DFT results

clean (100) facet of the cubic polymorph of TaN (distorted structure), Si atom (in H4NSi2; bonded to H and N, and to 2 N of the surface) of reacted trisilylamine (split into SiH2 (on N and Ta), 3 × H (on Ta) and H4NSi2 (on N and Ta)), coverage 0.65 per nm² / r2SCAN ΔSCF on r2SCAN+rVV10 geometries (remark: not checked against measurements; the thin slab distorts; the surface is metastable, as it has a lower form; the slab is probably too thin, so it may be 0.4 eV off; other products may be lower) / Si 2p3/2 core-level shift with respect to gaseous SiH3(NSi2H6) (its Si bound to 3 H and N) after addition of the adsorbate-free surface work function: -2.53 eV / initial-state part of the Si 2p3/2 shift (relative to Si bonded to 3 H and N in gaseous SiH3(NSi2H6), after adding the adsorbate-free surface's work function): -0.04 eV / final-state (screening) part of the Si 2p3/2 shift (relative to Si bonded to 3 H and N in gaseous SiH3(NSi2H6), after adding the adsorbate-free surface's work function): -2.49 eV
β-Si3N4(0001) with 6.0 OH and 6.0 NH per nm², tetrakis(dimethylamido)hafnium adsorbed on a full inhibitor layer of (dimethylamino)trimethylsilane (bound by SiMe3(NMe2) + H* → SiC3H9* + C2H7N; 2.0 per nm²), less one molecule per cell,, 1.50 nm² cell, gas at 10 Pa / transition-state theory on rev-vdW-DF2//r2SCAN+rVV10 (remark: not checked against measurements; the slab has a lower form; with estimated vibrations) / log10 of the equilibrium site occupancy (fraction of sites) by the intact molecule at 250 °C, neglecting reactions: -5.7
the transition state for diffusion of C into the Si-terminated IrSi(011) surface, axes b < a < c, 1.3 C atoms/nm², between its most stable site on the surface and that up to 2.15 Å deep / rev-vdW-DF2 / smaller of the two carbon normal-mode frequencies transverse to the reaction path with the host immobilized: 451 cm⁻¹ / higher frequency of the two C modes orthogonal to the reaction coordinate in a rigid host: 613 cm⁻¹
bixbyite In2O3 (space group #206), F-F pair (F_i–F_O), charge 0, atom: F with 3 In at 2.16 to 2.37 Å, 1 F at 2.38 Å and 4 O at 2.45 to 2.70 Å, part of the defect / r2SCAN ΔSCF (remark: such values missed their lab check, which had only other elements) / F 1s XPS chemical shift vs. F on the O site (q = +1): -1.65 eV / initial-state contribution to the F 1s core-level shift relative to substitutional F on the O site in charge state +1: -1.86 eV / final-state screening term in ΔEB(F 1s) relative to F_O(q = +1): 0.21 eV
bare TiN(100), reaction Ru(tmm)(CO)3 → Ru(tmm)(CO)2* + CO* (Ru(tmm)(CO)3 = tricarbonyl(trimethylenemethane)ruthenium) at a full inhibitor layer of 1-hexyne (bound by BuCCH → C6H9* + ½ H2; 5.6 per nm²), 1.78 nm² cell / r2SCAN+rVV10 (remark: not checked against measurements; the inhibitors move aside, over an unknown barrier) / final-state energy with products adsorbed, relative to reactants at infinite separation: 1.17 eV
hydroxyl-terminated α-Al2O3(0001) at a bridging OH coverage of 15.3 nm⁻², Cl atom (in AlCl; bonded to Al) of the adsorbed product of the step O-H* + O-AlMeCl* → (O)2AlCl* + CH4 (earlier: AlMe2Cl monomer binds at O-H and loses Me as CH4), coverage 0.73 per nm² / PBEsol ΔSCF on r2SCAN+rVV10 geometries (remark: its lab check passed, but had no case like this; the product may have lower forms) / Cl 2p3/2 XPS binding energy referred to the vacuum level of the surface before adsorption and calibrated to a single measured peak: 203.23 eV
an isolated pair of neutral Br and In atoms, lowest electronic state found / scalar-relativistic r2SCAN / E_HOMO at R = 1.3 Å: -4.03 eV / E_HOMO at R = 1.4 Å: -4.23 eV / E_HOMO at R = 1.5 Å: -4.43 eV / E_HOMO at R = 1.6 Å: -4.63 eV / E_HOMO at R = 1.8 Å: -5.06 eV / E_HOMO at R = 2 Å: -5.50 eV
two-atom system of uncharged Zr and Cs in free space, lowest electronic state found, relative to the separate atoms / scalar-relativistic ωB97M-V (remark: not checked against measurements) / interaction energy at a separation of 0.35 Å: 8449.1 eV / interaction energy at a separation of 0.4 Å: 5801.8 eV / interaction energy at a separation of 0.45 Å: 4170.0 eV / interaction energy at a separation of 0.5 Å: 3103.2 eV / interaction energy at a separation of 0.6 Å: 1792.2 eV / interaction energy at a separation of 0.7 Å: 1049.2 eV